{"formula": "tetragonal Ca2Au3GaGe4", "sg": "P-4m2", "xc": "r2SCAN", "Vzz(Ca) [×10²¹ V/m²]": 1.41, "ηQ(Ca)": 0.16, "Ca quadrupolar coupling constant CQ (absolute value) [MHz]": 1.39, "position of the highest-frequency peak in the calcium NQR spectrum [MHz]": 0.296, "Vzz(Ga) [×10²¹ V/m²]": -5.56, "ηQ(Ga)": 0.00}
{"formula": "orthorhombic AgBiSnS4", "sg": "Imma", "xc": "r²SCAN+rVV10", "effective mass of electrons along the crystallographic b axis [m₀]": 0.24, "me*[100] [m₀]": 0.35, "electron effective mass me* along the c direction [m₀]": 0.41}
{"formula": "triclinic C14H20CoN18S2", "sg": "P-1", "xc": "r²SCAN+rVV10", "average net Bader charge per Co atom [e]": 1.40, "average net Bader charge per C atom [e]": 0.48, "average net Bader charge per N atom [e]": -0.57, "average net Bader charge per H atom [e]": 0.09, "average net Bader charge per S atom [e]": 0.18}
{"formula": "Np2O2BrCl", "sg": "P4mm", "xc": "r²SCAN+U", "V/N [Å^3/atom]": 19.8}
{"formula": "tetragonal Zr2TiPtN", "sg": "P4/mmm", "xc": "r2SCAN", "V/N [Å^3/atom]": 16.0}
{"formula": "orthorhombic Pd2MnSi", "sg": "Cmcm", "xc": "r2SCAN", "formation energy from the elements [eV atom⁻¹]": -0.57}
{"formula": "monoclinic Ni2VSn", "sg": "C2/m", "xc": "r2SCAN", "avg. spin mag. moment per V (own + induced) [Bohr magnetons]": 1.77}
{"formula": "orthorhombic Ta5W6Mo", "sg": "Immm", "xc": "r2SCAN", "formation energy from the elements [eV atom⁻¹]": -0.10}
{"formula": "Mn2AuN", "sg": "P63/mmc", "xc": "r2SCAN", "worst-axis ρ0λ [×10⁻¹⁶ Ω m²]": 36.8}
{"formula": "triclinic KAg2MnBr6", "sg": "P1", "xc": "r²SCAN+U+rVV10", "me* (4° from [110]) [m₀]": 1.6, "me* (22° from [1−10]) [m₀]": 20, "effective electron mass at 19° to the c direction [m₀]": 39}
{"formula": "trigonal Ca2GdO3", "sg": "P-3m1", "xc": "r2SCAN", "Ca 3d PDOS at EF (states/eV/Ca atom)": 0.086, "Gd 5d PDOS at EF (states/eV/Gd atom)": 0.63, "Gd 4f PDOS at EF (states/eV/Gd atom)": 0.11, "O 2p PDOS at EF (states/eV/O atom)": 0.030}
{"formula": "tetragonal AgPdPtF6", "sg": "P42nm", "xc": "r²SCAN shifted to the HSE06 gap", "direct absorption edge (α = 10 μm⁻¹) [eV]": 1.28, "theoretical maximum power conversion efficiency of a 0.5 μm thick solar cell from direct absorption [%]": 32.7}
{"formula": "monoclinic Cu5Ge2Te7", "sg": "C2", "xc": "r²SCAN+rVV10", "ωp [eV]": 2.41, "√⟨v_F²⟩ [×10⁵ m/s]": 4.63, "electrical resistivity times electron MFP [×10⁻¹⁶ Ω m²]": 41.9, "minimum plasma energy ħω_p [eV]": 2.10, "ħω_p (max) [eV]": 2.57, "ρ0λ along the best axis [×10⁻¹⁶ Ω m²]": 37.0}
{"formula": "rhombohedral Hf2Zr3P2Te4", "sg": "R-3m", "xc": "r²SCAN+rVV10", "avg. Bader vol. (Hf) [Å3]": 13.8, "avg. Bader vol. (Zr) [Å3]": 15.3, "avg. Bader vol. (P) [Å3]": 23.5, "avg. Bader vol. (Te) [Å3]": 33.9}
{"formula": "BaGeRuO5", "sg": "C2/c", "xc": "r2SCAN", "max. atomic-sphere spin moment ms [Bohr magnetons]": 0.80, "relative energy of the lowest-lying non-altermagnetic spin structure (lowest altermagnet taken as zero) [meV per magnetic atom]": -1.8}
{"formula": "monoclinic LaCeBr5", "sg": "P21/m", "xc": "r²SCAN+U", "lanthanum site moment [Bohr magnetons]": 0.16, "cerium site moment [Bohr magnetons]": 1.25}